wurtzite magnesium sulfide was studied in PET-MAD-S 1.6 (machine-learned potential), where its C44 equals 18.00 GPa, its polycrystalline Poisson's ratio ν (Hill average) equals 0.347, its polycrystalline longitudinal sound velocity equals 6.386 km/s, its vt (polycrystal) equals 3.093 km/s and its Debye temperature from elastic wave velocities equals 365.4 K. The (001) surface of KSbSe2 (P2/c) (6.3 Å film) was studied in GGA-PBEsol, where its ionization potential equals 4.97 eV.